First-principles data

K3Si(NO3)F6 (P63/mmc) was studied in r²SCAN, where its F_vib including zero-point energy at 50 K equals 70 meV/atom, its F_vib including zero-point energy at 100 K equals 67 meV/atom, its F_vib including zero-point energy at 200 K equals 53 meV/atom, its F_vib including zero-point energy at 298 K equals 31 meV/atom, its F_vib including zero-point energy at 600 K equals -71 meV/atom and its F_vib including zero-point energy at 1000 K equals -260 meV/atom. MgV4O10 (P-1) was studied in r2SCAN+U, where its rms vibrational amplitude of magnesium along a single axis at T = 298 K equals 0.082 Å, its rms vibrational amplitude of vanadium along a single axis at T = 298 K equals 0.068 Å and its rms vibrational amplitude of oxygen along a single axis at T = 298 K equals 0.088 Å. Within r²SCAN, SrCaTi2O6 (Pmc21) is found to have a longitudinal e_max of 7.82 C/m², a longitudinal d_max of 50.4 pC/N, a highest piezoelectric d constant for shear deformation of 103 pC/N, an unsigned hydrostatic piezo coefficient dh of 27.1 pC/N, a maximum longitudinal piezoelectric voltage coefficient of 40.7 mV m/N and a largest squared electromechanical coupling coefficient for thickness vibration of 25.1 %. Within r²SCAN, Cu 2p core-level photoemission in Cu3AsS4 (I-42m) (reference: copper, in space group 225) is found to have a binding energy with respect to EF of 932.62 eV, a shift in binding energy of -0.08 eV, an initial-state contribution to the core-level shift of -0.69 eV and a final-state contribution to the CLS of 0.62 eV.